Q: What does DFT (PBEsol) give for monoclinic TiNbCo₁₀ [No. 12]?
A: The ΔH_mix relative to TiCo₅ (Cmmm) and NbCo₅ (Cmmm) is 0.606 meV per atom, the Hill-averaged Poisson ratio is 0.298, the v_L (polycrystal) is 6.396 km/s, the isotropic aggregate V_S is 3.432 km/s and the Debye temperature from elastic constants is 511.4 K.